Simulation summary

r2SCAN meta-GGA predicts that ScZr3Fe8 (R3m) has a largest atomic moment of 2.52 μB, a magnetisation of 0.92 T, a size of the spin polarisation at Fermi level of 1 % and a lead of parallel spins over the best other order of 88 meV per magnetic atom. phonons alone in r2SCAN, at 300 K predicts that Ca2Ni2GaC (Immm) has a mean free path of electrons at 300 K in r2SCAN of 15.3 nm.